Calculated properties

Ti2TaCo3 in P4/mmm, Mg substituting for Ti, 1 in 8 by PET-OMat-S (machine-learned potential) → substitutional energy 0.65 eV
(100)-oriented VCoNi2Si5 surface in Imm2, d_slab = 7.6 Å by DFT (LDA) → calculated energy band gap 0.00 eV
Ta3B2 in P4/mbm, selenium replacing boron, substitution level 1/12 by rev-vdW-DF2 → average DOS within approximately ±0.4 eV of the Fermi level 0.257 states/eV per atom
(110)-oriented TaRuO4 surface in I4_1md, d_slab = 9.6 Å by DFT-PBEsol → total magnetic moment per atom 0.10 μB/atom
Pt2Cu3 in C2/m, neutral boron interstitial, calculated in a cell of 30 atoms by r2SCAN+D3(BJ)-ATM → average DOS within approximately ±0.4 eV of the Fermi level 0.489 states/eV per atom
(100)-oriented In3P2As surface in C2, d_slab = 6.3 Å by DFT-PBEsol → surface energy γ 0.68 J/m²
Ti3VTe8 in R-3m by r2SCAN+D3(BJ) → a 7.467 Å, c 20.58 Å, ρ_calc 6.092 g/cm3, mean NN distance 2.748 Å, average spacing between adjacent layers 6.861 Å
copper aluminium ditelluride in I-42d, chromium replacing aluminum, substitution level 1/8 by RS-DDH → calculated largest energy gap near the Fermi level 1.168 eV, calculated HOMO-LUMO gap 0.000 eV, net μ_spin per cell 3 μB, largest local magnetic moment (spin contribution) 3.595 μB; vs expt.: undoped CuAlTe2 (I-42d): band gap = 2.06 eV (approximate)
TaNbVN3 in P3m1 by PBEsol+DMFT → largest screened d-shell local moment in the paramagnetic phase 0.039 μB, maximum instantaneous local moment of a d shell 1.685 μB
TaSn in P213, (001) surface, 10.8 Å film by DFT-HSE06 → work function 4.07 eV
Ba2PtPdGa6 in R-3m, neutral Pt vacancy, 40-atom cell by rev-vdW-DF2 → average DOS within approximately ±0.4 eV of the Fermi level 0.369 states/eV per atom
(11-20)-oriented HgZnS2 surface in R3m, d_slab = 7.9 Å by DFT-HSE06 → calculated energy band gap 2.37 eV
CsSrSbBr6 in P312, (11-20) surface, 11.4 Å film by vdW-DF2 (remark: doubtful: the cells may differ in a second way, such as a distortion that only some of them made, so their differences needn't come from the stated change) → CBM depth below vacuum 4.32 eV
Ti3Mo3Ge2Si in P31m, neutral Ge vacancy, 27-atom cell, from the pure elements by DFT (LDA) (remark: doubtful: it includes the strain energy of another functional's geometry) → ΔE_f 3.56 eV
Mo3Cu4Al4 in Cm, neutral Al-on-Mo antisite (site 3 of 3), 33-atom cell by DFT-PBEsol → average DOS within approximately ±0.4 eV of the Fermi level 0.576 states/eV per atom
In3AlAs4 in R3m by DFT-PBEsol (remark: doubtful: it relaxed to a cell whose proportions differ from the given one's by over 8%) → calculated HOMO-LUMO gap 0.000 eV
GaBNP in Pmc2_1, neutral phosphorus vacancy, 32-site supercell, all Δμ = 0 relative to the elemental phases by DFT-HSE06 (remark: doubtful: it includes the strain energy of another functional's geometry) → ΔE_f 3.44 eV
FeSeS in P2_1/c, neutral iron vacancy, calculated in a cell of 24 atoms by DD-RSH-CAM → calculated largest energy gap near the Fermi level 1.659 eV, calculated HOMO-LUMO gap 0.000 eV
Sr2NiO3Cl, (100)-oriented film, about 8 Å thick, with cobalt in place of the outermost nickel by DFT-HSE06 → IP 5.82 eV
CoPtF6 in R-3 by DFT-r2SCAN → largest local magnetic moment (spin contribution) 2.689 μB
CaMg5Cu2 in Immm, (010) surface, 8.2 Å film by DFT-HSE06 → work function 3.31 eV
W2Mo5 in I4/mmm, neutral molybdenum vacancy (next to 8 W), calculated in a cell of 35 atoms by DFT-HSE06 → average DOS within approximately ±0.4 eV of the Fermi level 0.451 states/eV per atom
CaAu10Cu2 in P-1 by DFT (LDA) → average DOS within approximately ±0.4 eV of the Fermi level 0.276 states/eV per atom
In3NPAs in Cm, neutral indium vacancy (next to 2 N), calculated in a cell of 36 atoms by DFT-PBEsol → calculated HOMO-LUMO gap 0.000 eV